First-principles data

Crystal	Case	Method	Calculated E_gap [eV]
Mo1 S4 W1	two-dimensional crystal	PBEsol	1.7